gaseous Al(GeH3)Cl2⁻, doublet, anion of: dichloro(germyl)aluminium / ωB97X-D3(BJ) / Al-Ge distance 2.490 Å / Al-Cl distance (center to ligand) 2.201 Å / Cl-Al-Cl angle 108 degrees / Cl-Al-Ge angle 107 degrees
gaseous Al(GeH3)Cl2⁺, doublet, cation of: dichloro(germyl)aluminium / ωB97X-D3(BJ) / Al-Ge distance 2.755 Å / Al-Cl distance (center to ligand) 2.028 Å / Cl-Al-Cl angle 145 degrees / smallest Cl-Al-Ge angle 106 degrees / largest Cl-Al-Ge angle 108 degrees